AlN:Ge (P6₃mc) with [Ge] = 6.7×10²⁰ cm⁻³ (1.39% of Al sites), regularly spaced neutral dopants, constrained to the pristine r2SCAN cell, no SO coupling; TASK on r2SCAN geometries (remark: not checked against measurements); calculated mean energy of the minority-spin Ge s level in the gap (above the valence band edge): 5.29 eV; calculated bottom of the minority-spin Ge s level in the gap (above the valence band edge): 5.14 eV; calculated top of the minority-spin Ge s level in the gap (above the valence band edge): 5.34 eV; filling of the minority-spin Ge s level in the gap: 0.0 %; share on Ge of the minority-spin Ge s level in the gap: 36 %